First-principles data

r2SCAN+rVV10 gives In₂SnTe₄ (indium tin telluride) [I4̄] a conduction-band density-of-states effective mass of 0.31 m0, an effective density of states in the conduction band at 300 K of 4.4e+18 per cm³, an energy of the next conduction band above the lowest one of 1.23 eV, an effective mass of holes of 0.47 m0, a DOS effective mass m*_DOS (holes) of 2.2 m0 and an effective density of states at the valence band edge at 300 K of 8.3e+19 per cm³. DFT-r2SCAN gives Ba2LaPtO6 [Fm-3m] a plasma frequency of 1.54 eV, a square root of the mean-square Fermi velocity of 1.71 ×10⁵ m/s, a ρλ of 37.6 ×10⁻¹⁶ Ω m² and a transport spin polarization of -100 %. DFT-r2SCAN predicts that the 119Sn Mössbauer spectrum of Pd12Sn3Te [P4/mmm] has a mean isomer shift δ with respect to CaSnO₃ or SnO₂ of 1.68 mm/s. DFT-r2SCAN predicts that CoRuGa2 [P4/mmm] has a g(EF) of 0.43 per eV per atom. DFT-r2SCAN gives HfFeGe2 [P4/nmm] a dNN(Fe–Ge) of 2.50 Å, a dNN(Ge–Ge) of 2.63 Å and a dNN(Hf–Ge) of 2.77 Å. r2SCAN+U+rVV10 gives TlTiSn₂Cl₈ (thallium titanium tin chloride) [P1̄] an effective density of states at the valence band edge at 300 K of 2e+20 per cm³, a valence-band separation Ev1 − Ev2 within the VBM spin channel of 0.75 eV and an energy offset to the valence-band maximum of the other spin channel of 0.71 eV. DFT-r2SCAN predicts that Zn₄KAsP₂ [R3̄m] has an E(VB) − E(VB−1) of 0.00 eV. DFT-r2SCAN gives NdNi₉Si₂ (neodymium nickel silicide) [I4₁/amd] a reflectance at 450 nm of 61 %, a reflectance at 550 nm of 65 %, a reflectance at 633 nm of 67 % and a reflectance at 650 nm of 67 %.